{"formula": "Cs2CoSiO5", "sg": "R3m", "xc": "r2SCAN+U", "magnetic moment per atom [μB/atom]": 0.0}
{"formula": "Ba1 Cs1 La1 O6 W1", "sg": "F4̄3m, No. 216", "xc": "HSE06", "theoretical smallest direct gap [eV]": 3.95}